Computed values

Calculations on TlMnNpTe₃ (P2₁/m) with r²SCAN+rVV10 yield a heat of formation of -0.85 eV/atom.
Calculations on Ba₂Ge₂Se₅ (Pnma) with r²SCAN+rVV10 yield a heat of formation of -1.31 eV/atom.